[ωB97X-D3(BJ)] the reactant complex of the gas-phase protolysis Ir(CH3O)F5 + CH3OH → Ir(CH3O)2F4 + HF, quartet: Ir–F separation for the bond that undergoes scission in the reaction = 2.09 Å, Mayer bond order for the iridium–fluorine bond that undergoes cleavage in the reaction = 0.34, H–O separation for the bond that undergoes scission in the reaction = 1.33 Å, Mayer bond order for the hydrogen–oxygen bond that undergoes cleavage in the reaction = 0.36, Ir–O distance (bond formed in the reaction) = 3.74 Å, bond order (Mayer) of the Ir–O bond formed on going from reactants to products = 0.00